Simulation summary

Within transition-state theory on PBEsol with r²SCAN+rVV10's prefactor, a single Sb atom adsorbed on Cu(100) (remark: the same calculation in r2SCAN+rVV10 missed its lab check on barriers; the prefactor is assumed, and may be tenfold off) is found to have an exchange frequency per pathway with a surface atom at 25 °C of 0.00010 s⁻¹, an exchange frequency per pathway with a surface atom at 100 °C of 0.21 s⁻¹, an exchange frequency per pathway with a surface atom at 250 °C of 1200 s⁻¹ and an exchange frequency per pathway with a surface atom at 400 °C of 140000 s⁻¹.

a single Mo adatom on W(100) was studied in transition-state theory on PBEsol with r²SCAN+rVV10's prefactor (remark: the same calculation in r2SCAN+rVV10 missed its lab check on barriers; the prefactor is assumed, and may be tenfold off), where its exchange frequency per pathway with a surface atom at 25 °C equals 4.8e-23 s⁻¹, its exchange frequency per pathway with a surface atom at 100 °C equals 5.2e-16 s⁻¹, its exchange frequency per pathway with a surface atom at 250 °C equals 5.4e-08 s⁻¹ and its exchange frequency per pathway with a surface atom at 400 °C equals 0.0015 s⁻¹.

Within transition-state theory on r²SCAN+rVV10, a single Mo adatom on the Mo_0.75Ga_0.25 surface alloy on Mo(110) (alloyed in the top layer only) (remark: not checked against measurements; the added element's arrangement is assumed; the prefactor is assumed, and may be tenfold off) is found to have an exchange frequency per pathway with a surface atom at 25 °C of 1.6e-07 s⁻¹, an exchange frequency per pathway with a surface atom at 100 °C of 0.0012 s⁻¹, an exchange frequency per pathway with a surface atom at 250 °C of 30 s⁻¹ and an exchange frequency per pathway with a surface atom at 400 °C of 8400 s⁻¹.

a single Ru adatom on the Ru_0.75Ge_0.25 surface alloy on Ru(0001) (alloyed in the top layer only) was studied in transition-state theory on r²SCAN+rVV10 with PBEsol's prefactor (remark: not checked against measurements; the slab's magnetism may be an artefact; the added element's arrangement is assumed; the prefactor is assumed, and may be tenfold off), where its exchange frequency per pathway with a surface atom at 25 °C equals 0.046 s⁻¹, its exchange frequency per pathway with a surface atom at 100 °C equals 29 s⁻¹, its exchange frequency per pathway with a surface atom at 250 °C equals 46000 s⁻¹ and its exchange frequency per pathway with a surface atom at 400 °C equals 2.7e+06 s⁻¹.

Within transition-state theory on RPBE with r²SCAN+rVV10's prefactor, the Cu monomer on Ta(110) with a quarter of the first-layer atoms replaced by Au (remark: not checked against measurements; the added element's arrangement is assumed; the prefactor is assumed, and may be tenfold off) is found to have an exchange frequency per pathway with a surface atom at 25 °C of 1.9 s⁻¹, an exchange frequency per pathway with a surface atom at 100 °C of 520 s⁻¹, an exchange frequency per pathway with a surface atom at 250 °C of 310000 s⁻¹ and an exchange frequency per pathway with a surface atom at 400 °C of 1.1e+07 s⁻¹.